crystal; theory; remark; distance from the Os atom to its nearest neighbour, Te (charge 0) [Å]; Bader charge of the Os atom (charge 0) [e]; distance from the Os atom to its nearest neighbour, Te (charge -1) [Å]; Bader charge of the Os atom (charge -1) [e]
Os on Mo's site in free-standing monolayer 2H-MoTe2; HSE06; such sites, shapes and spins missed their lab check; 2.59; -0.30; 2.59; -0.29